{"compound": "Re3Ni", "space_group": "Pm-3m, No. 221", "method": "DFT-PBEsol", "ρ [g/cc]": 18.99, "formation energy with respect to competing phases [meV atom⁻¹]": 130, "electronic DOS g(E_F) [per eV per atom]": 0.64}
{"compound": "NiCuSi", "space_group": "P63/mmc, No. 194", "method": "DFT-r2SCAN", "ρ [g/cc]": 7.44, "formation energy with respect to competing phases [meV atom⁻¹]": 51, "cohesive energy per atom [eV atom⁻¹]": 4.68, "electronic DOS g(E_F) [per eV per atom]": 0.23}
{"compound": "Mg4NiGe", "space_group": "Cmce, No. 64", "method": "DFT-r2SCAN", "ρ [g/cc]": 3.25, "formation energy with respect to competing phases [meV atom⁻¹]": 50, "cohesive energy per atom [eV atom⁻¹]": 2.75, "electronic DOS g(E_F) [per eV per atom]": 0.42}
{"compound": "SbTeBr", "space_group": "Pnma, No. 62", "method": "r2SCAN+D4", "ρ [g/cc]": 5.48, "formation energy with respect to competing phases [meV atom⁻¹]": 11}
{"compound": "ScV(BO3)2", "space_group": "R-3, No. 148", "method": "DFT-r2SCAN", "ρ [g/cc]": 3.74, "formation energy with respect to competing phases [meV atom⁻¹]": 11, "cohesive energy per atom [eV atom⁻¹]": 6.76}
{"compound": "BaB2N2F2", "space_group": "P-3", "method": "r2SCAN+rVV10", "ρ [g/cc]": 3.94, "formation energy with respect to competing phases [meV atom⁻¹]": 33, "cohesive energy per atom [eV atom⁻¹]": 6.30}
{"compound": "YPd3O4", "space_group": "Pm-3n, No. 223", "method": "DFT-PBEsol", "ρ [g/cc]": 8.15, "formation energy with respect to competing phases [meV atom⁻¹]": 103, "electronic DOS g(E_F) [per eV per atom]": 0.43}
{"compound": "AgScP2S6", "space_group": "P-31c, No. 163", "method": "r2SCAN+rVV10", "ρ [g/cc]": 3.18, "formation energy with respect to competing phases [meV atom⁻¹]": -38, "cohesive energy per atom [eV atom⁻¹]": 4.08}
{"compound": "SiC", "space_group": "P6cc", "method": "DFT-r2SCAN", "ρ [g/cc]": 2.61, "formation energy with respect to competing phases [meV atom⁻¹]": 272, "cohesive energy per atom [eV atom⁻¹]": 6.17, "observed": "SiC (hexagonal, P63mc): density = 3.21 g/cm³ (293 K); SiC (phase not stated): cohesive energy = 6.34 eV per atom (bulk 3D crystal)"}
{"compound": "Tl3GeTe3", "space_group": "R-3, No. 148", "method": "optB88-vdW", "ρ [g/cc]": 6.92, "formation energy with respect to competing phases [meV atom⁻¹]": 28, "observed": "Tl3GeTe3 (triclinic, P-1): density = 7.68 g/cm³ (X-ray density)"}
{"compound": "ZnInVO4F2", "space_group": "Pna21", "method": "DFT-r2SCAN", "ρ [g/cc]": 4.89, "formation energy with respect to competing phases [meV atom⁻¹]": 6, "cohesive energy per atom [eV atom⁻¹]": 4.79}
{"compound": "MgBeSe2", "space_group": "I-42d", "method": "DFT-r2SCAN", "ρ [g/cc]": 3.72, "formation energy with respect to competing phases [meV atom⁻¹]": 44, "cohesive energy per atom [eV atom⁻¹]": 3.80}
{"compound": "Y3AlSi5", "space_group": "P-62m", "method": "DFT-PBEsol", "ρ [g/cc]": 4.24, "formation energy with respect to competing phases [meV atom⁻¹]": 70, "electronic DOS g(E_F) [per eV per atom]": 0.48}
{"compound": "CrV3N4", "space_group": "P-6m2, No. 187", "method": "DFT-r2SCAN", "ρ [g/cc]": 6.50, "formation energy with respect to competing phases [meV atom⁻¹]": 81, "cohesive energy per atom [eV atom⁻¹]": 5.73, "electronic DOS g(E_F) [per eV per atom]": 0.37}
{"compound": "K2Zn3Te4", "space_group": "Ibam, No. 72", "method": "r2SCAN+rVV10", "ρ [g/cc]": 4.69, "cohesive energy per atom [eV atom⁻¹]": 2.67}
{"compound": "CsRbCdSnTe4", "space_group": "I222", "method": "r2SCAN+rVV10", "ρ [g/cc]": 5.32, "formation energy with respect to competing phases [meV atom⁻¹]": 4, "cohesive energy per atom [eV atom⁻¹]": 2.86}
{"compound": "CmVO4", "space_group": "I41/amd, No. 141", "method": "r2SCAN+U", "ρ [g/cc]": 7.03, "formation energy with respect to competing phases [meV atom⁻¹]": -216}
{"compound": "DyZrSb", "space_group": "I4/mmm, No. 139", "method": "r2SCAN+rVV10", "ρ [g/cc]": 8.32, "formation energy with respect to competing phases [meV atom⁻¹]": -21, "electronic DOS g(E_F) [per eV per atom]": 0.93}
{"compound": "KGeB6", "space_group": "Cmce, No. 64", "method": "DFT-r2SCAN", "ρ [g/cc]": 2.91, "formation energy with respect to competing phases [meV atom⁻¹]": 181, "cohesive energy per atom [eV atom⁻¹]": 5.13, "electronic DOS g(E_F) [per eV per atom]": 0.12}
{"compound": "Sc2Mo3GeB2", "space_group": "I-42m, No. 121", "method": "DFT-r2SCAN", "ρ [g/cc]": 6.91, "formation energy with respect to competing phases [meV atom⁻¹]": 89, "cohesive energy per atom [eV atom⁻¹]": 5.67, "electronic DOS g(E_F) [per eV per atom]": 0.22}
{"compound": "ZrRuSe", "space_group": "F-43m", "method": "r2SCAN+rVV10", "ρ [g/cc]": 8.09, "formation energy with respect to competing phases [meV atom⁻¹]": 295, "cohesive energy per atom [eV atom⁻¹]": 5.89}
{"compound": "Zr6TaSbO17", "space_group": "Ima2", "method": "DFT-r2SCAN", "ρ [g/cc]": 6.80, "formation energy with respect to competing phases [meV atom⁻¹]": -3, "cohesive energy per atom [eV atom⁻¹]": 7.05}
{"compound": "Cs2SnTe3", "space_group": "Pbca, No. 61", "method": "r2SCAN+rVV10", "ρ [g/cc]": 4.49, "formation energy with respect to competing phases [meV atom⁻¹]": 21, "cohesive energy per atom [eV atom⁻¹]": 2.95}
{"compound": "Lu2HfS5", "space_group": "C2/m, No. 12", "method": "r2SCAN+rVV10", "ρ [g/cc]": 6.01, "formation energy with respect to competing phases [meV atom⁻¹]": 33, "cohesive energy per atom [eV atom⁻¹]": 6.01}